Computed values

HSE06 predicts that a Cu-for-Si substitution in 4H-carborundum (space group P63mc) (substitutional site 2b, coordination number 4 with C ligands, mean bond length at the site 1.89 Å) (remark: this method missed its lab check) has a highest stable charge state of 1 e and a q_min (lowest stable charge state) of -3 e.